First-principles data

- (211) cubic HoIn₃ surface in #221: r2SCAN meta-GGA work function 3.84 eV
- PrCu2Sn2 in I4/mmm: r2SCAN+rVV10 volume 21.0 Å³ per atom
- monoclinic thorium tellurite (Th(TeO₃)₂) in #14: Boltzmann equation in r2SCAN share of the lattice thermal conductivity that is tunnelling between modes at 300 K by the Boltzmann equation in r2SCAN 20.22 %, ratio of the best direction's lattice thermal conductivity to the worst's at 300 K by the Boltzmann equation in r2SCAN 1.37, lattice thermal conductivity in its worst direction at 300 K by the Boltzmann equation in r2SCAN 1.25 W/(m K), mean width of the phonons, as a share of their frequency, at 300 K by the Boltzmann equation in r2SCAN 2.90 %, mean lattice thermal conductivity in r2SCAN at 300 K 1.53 W/(m K)
- (001) tetragonal In₂SiO₅ surface in #141: r2SCAN meta-GGA (remark: may be polar) surface energy 2.74 J/m²
- (110) orthorhombic SrNiIn₄ surface in #63, spin polarisation off: DFT (PBEsol) work function 3.52 eV
- orthorhombic Sr₃Ag₄Ga₄ in #71: r2SCAN meta-GGA energy of formation -0.37 eV per atom
- La4P3S in Cmmm: r2SCAN meta-GGA volume 27.3 Å³ per atom
- Nb2Fe3Al in P63/mmc, (11-20) surface: r2SCAN meta-GGA surface energy 2.49 J/m²